Calculated properties

Calculations on La replacing Al (La(Al)) in tetragonal ordered AlSb0.5As0.5 (P-4m2) (chemically ordered alloy) with HSE06 (remark: this charge state isn't settled) yield a distance from the La atom to its nearest neighbour, As (charge +1) of 2.83 Å, a displacement of the La atom from the lattice site (charge +1) of 1.10 Å, a distance from the La atom to its nearest neighbour, As (charge 0) of 2.84 Å and a displacement of the La atom from the lattice site (charge 0) of 0.91 Å.